- Ti2Hf4CN5 (P3m1): r2SCAN N(E) within ~0.4 eV of E_F 0.296 states/eV per atom